When Ti5Fe4Rh (P4/mmm) is calculated with r2SCAN (remark: doubtful), the heat of formation is -0.37 eV per atom.

When trigonal Pb2Sc2S3Po2 (P-3m1) is calculated with rVV10, the GH is 10.24 GPa, the Young's modulus (Voigt–Reuss–Hill average) is 28.15 GPa, the C11 is 63.15 GPa, the C12 is 36.56 GPa, the C13 is 24.71 GPa and the C33 is 47.78 GPa.

When orthorhombic C4H6N2S2Ge (Pmmn) is calculated with rVV10, the heat of formation is -0.08 eV per atom.

When monoclinic CuZr (Cm) (-1.5% uniaxial strain along [001]) is calculated with MEAM (force field), the volume is 17.2 A^3/atom.

We ran r2SCAN on GaAl2Sb3 (P3m1) and found that its lattice parameter a is 4.346 angstrom, its unit cell dimension c is 21.51 angstrom, its ρ is 4.615 g/cm3 and its average nearest-neighbor distance is 2.668 angstrom.

We ran MACE-MPA-0 (machine-learned potential) on monoclinic Ni5Ge (C2/m) and found that its volume is 11.2 A^3/atom.

We ran PBEsol on monoclinic Cd3Y4Fe2 (P2/m) (spins ferromagnetic) and found that its lattice parameter a is 7.296 angstrom, its lattice parameter b is 3.600 angstrom, its unit cell dimension c is 7.982 angstrom, its ρ is 6.721 g/cm3, its average nearest-neighbor distance is 2.709 angstrom and its β (conventional cell) is 108.5 °.

We ran vdW-DF-cx on trigonal W2CrTe4Se2 (P3m1) (no spin) (remark: doubtful: it includes the strain energy of another functional's geometry) and found that its energy difference ΔE relative to the ferromagnetically initialised solution is 86.45 meV per Cr atom.

We ran r2SCAN on TaCoAg (Cmcm) (+0.8% uniaxial strain along [010]) and found that its DOS within ~0.2 eV of EF is 0.572 states/eV per atom, its E_strain is 0.389 meV/atom and its σ_uniaxial (tensile > 0) is 1.184 GPa.

When triclinic MgIn7La4Pt2Li2 (P1) (-1% biaxial strain in the (001) plane) is calculated with r2SCAN, the volume is 23.9 A^3/atom.

When Ga2SeSTe (Cc) is calculated with PBEsol, the volume is 26.6 A^3/atom.

We ran r²SCAN-L on orthorhombic RuCoPtPd (Pmmm) (on the lattice of FeCoPtPd) and found that its calculated band gap is 0.00 eV.

When cubic K3MoS4 (I-43m) is calculated with r2SCAN, the heat of formation is -1.16 eV per atom.

We ran BLYP on Ba3Al2Se6 (I4/mmm) (remark: doubtful: it includes the strain energy of another functional's geometry) and found that its heat of formation is -1.53 eV per atom.

When hexagonal TiNi3Si2 (P-6m2) is calculated with r2SCAN, the DOS within ~0.2 eV of EF is 0.558 states/eV per atom, the spin polarisation in the vicinity of the Fermi level is 14.18 % and the maximum local spin moment is 0.399 μ_B.

We ran PBEsol+DMFT on CaCuOSe (P4/nmm) (on the lattice of CaCuOTe) and found that its max. long-lived d moment (PM state) is 0.005 μ_B, its largest instantaneous d-shell magnetic moment is 0.153 μ_B and its ratio of the quasiparticle effective mass to the band mass is 1.000.

We ran HSE06 on orthorhombic Sr2Mg2SiGe (Pmc2_1) (remark: doubtful) and found that its n(589 nm) is 4.852.

When orthorhombic germane (GeH4) (P2_12_12_1) is calculated with rev-vdW-DF2, the calculated smallest direct gap is 5.574 eV.

We ran PBEsol on orthorhombic MgGaB4 (Immm) and found that its 589 nm reflectivity is 66.49 %, its n(589 nm) is 2.244, its extinction coefficient at 589 nm is 4.033, its n(193 nm) is 2.332 and its extinction coefficient at 193 nm is 2.407.

When Cu2PbS2Te (Imm2) is calculated with HSE06, the DOS within ~0.2 eV of EF is 0.573 states/eV per atom.

We ran PBEsol on tetragonal LaOs2Ge2 (I4/mmm) and found that its wavenumber of the lowest-lying optical phonon at the Brillouin zone centre (negative if imaginary) is 89.48 cm^-1.

When trigonal ordered Ge1.75Si0.25C (P3m1) is calculated with r2SCAN, the volume is 15.1 A^3/atom.

When orthorhombic HfGe2SiO8 (Immm) is calculated with SevenNet-0+D3(BJ) (machine-learned potential), the volume is 9.9 A^3/atom.

When orthorhombic Rb3ReO4 (Imm2) (-1.2% uniaxial strain along [001]) is calculated with HSE06, the absorption edge at α = 10 μm⁻¹ is 4.232 eV, the 589 nm reflectivity is 9.335 %, the n(589 nm) is 1.880, the extinction coefficient at 589 nm is 0.000, the n(193 nm) is 2.328 and the extinction coefficient at 193 nm is 0.380.

When UFe4C4 (I4/m) is calculated with SevenNet-l3i5 (machine-learned potential) (remark: doubtful: the cell is unstable against strain in DFT), the K0 is 165 GPa.

We ran r2SCAN on Ga3PAs2 (I-4m2) and found that its lattice parameter a is 3.959 angstrom, its unit cell dimension c is 16.77 angstrom, its ρ is 4.928 g/cm3 and its average nearest-neighbor distance is 2.414 angstrom.

We ran HSE06+D3 on orthorhombic hafnium triselenide (HfSe3) (Cmcm) (+1% biaxial strain in the (010) plane, other dimensions held) and found that its calculated smallest direct gap is 1.284 eV, its E_strain is 1.909 meV/atom and its average in-plane stress (tensile positive) is 1.320 GPa.

When Ba2AuS2Br (R-3m) is calculated with r2SCAN, the heat of formation is -1.82 eV per atom.

When monoclinic SnSi4Ge4C (Cm) (+2.25% biaxial strain in the (100) plane) is calculated with r²SCAN+SOC, the E_strain is 11.64 meV/atom and the average in-plane stress (tensile positive) is 4.031 GPa.

When orthorhombic dimolybdenum carbide (+0.5% biaxial strain in the (100) plane) is calculated with OFR2, the DOS within ~0.4 eV of EF is 0.570 states/eV per atom.

When rhombohedral Sr2TeI2 (R-3m) is calculated with MACE-MPA-0+D3(BJ) (machine-learned potential), the C44 is 8.70 GPa and the Hill-averaged Poisson ratio is 0.299.

When tetragonal Sc5Fe4Ga (P4/mmm) is calculated with PET-OMat-S (machine-learned potential), the volume is 16.4 A^3/atom.